First-principles data

r2SCAN+rVV10 gives the reaction O-AlEt2* + H2O → O-AlEt(OH)* + C2H6 (co-reactant's ligand exchange; following O-H* + AlEt3 → O-AlEt2* + C2H6; the grafted Al is bonded to two O of the surface) on hydroxylated monoclinic HfO2(001), with 7.6 bridging OH per nm² (1.06 nm² cell) an E_HOMO − E_vac of the slab after the reaction step with any gaseous product removed of -6.40 eV, a lowest unoccupied orbital energy of the slab on the vacuum scale after the step, once any gaseous product has left of -2.28 eV and a change in outward dipole moment per cell from the pre-reaction to the post-reaction surface (any gaseous product removed) of 0.16 e Å. r2SCAN+rVV10 gives the reaction Zr-O-H* + ZrCl4 → Zr-O-ZrCl3* + HCl (next cycle's ligand exchange; following O-H* + ZrCl4 → O-ZrCl3* + HCl and then O-ZrCl3* + H2O → O-ZrCl2(OH)* + HCl and then O-ZrCl2(OH)* + H2O → O-ZrCl(OH)2* + HCl and then O-ZrCl(OH)2* + H2O → O-Zr(OH)3* + HCl; the grafted Zr is bonded to one O and one OH of the surface) on α-cristobalite SiO2(101) with a single-silanol density of 4.9 nm⁻² (cell area 1.63 nm²) an E_HOMO − E_vac of the slab after the reaction step with any gaseous product removed of -7.96 eV, a lowest unoccupied orbital energy of the slab on the vacuum scale after the step, once any gaseous product has left of -3.04 eV and a change in outward dipole moment per cell from the pre-reaction to the post-reaction surface (any gaseous product removed) of -0.76 e Å. r2SCAN+rVV10 predicts that the etch step (*N)2(*NH)Si(OH) + HF(g) + HF(g) → (*N)(*NH)SiF(OH) + *NH + HF(g) (HF breaking the Si-N back bond (to *N), with a second HF as the proton's relay) on β-Si3N4(0001) with 6.0 × 10¹⁴ OH/cm² and 6.0 × 10¹⁴ NH/cm² (cell area 1.50 nm²) (remark: one edge is a state of the slab's back; the surface is metastable, as it has a lower form) has a slab valence band maximum (VBM) including surface states, relative to vacuum, before reaction of -6.62 eV, a position of the slab's lowest empty level prior to reaction, with the vacuum level set to zero of -1.99 eV, an E_HOMO − E_vac of the slab (after the step, any gaseous product desorbed) of -6.41 eV and a lowest unoccupied orbital energy ε_LUMO of the slab relative to E_vac (post-step, any volatile product removed) of -1.77 eV. r2SCAN+rVV10 predicts that the reaction O-H* + SiHMe3 → O-SiMe3* + H2 (first ligand exchange) on hydroxylated α-Al2O3(0001), with 15.3 bridging OH per nm² (1.37 nm² cell) has an E_HOMO − E_vac of the slab after the reaction step with any gaseous product removed of -4.97 eV, a lowest unoccupied orbital energy of the slab on the vacuum scale after the step, once any gaseous product has left of -0.63 eV and a change in outward dipole moment per cell from the pre-reaction to the post-reaction surface (any gaseous product removed) of -0.21 e Å. r2SCAN+rVV10 gives the etch step (*Si)2(*SiI)SiI + F2(g) → (*Si)2SiIF + *SiIF (F2 breaking the Si-Si dimer bond) on I-terminated Si(100)-(2×1) (one I per dimer atom) (cell area 1.18 nm²) (remark: a ligand bridges two atoms, which the equation doesn't show; includes the strain of a crowded layer; its k-points omit Γ, so the gap may be too wide) an E_HOMO − E_vac of the slab (after the step, any gaseous product desorbed) of -5.52 eV and a lowest unoccupied orbital energy ε_LUMO of the slab relative to E_vac (post-step, any volatile product removed) of -4.13 eV.